Calculated properties

crystal, symmetry, functional, calculated lowest direct bandgap [eV]
zinc silicon nitride, R3m, HSE03, 1.710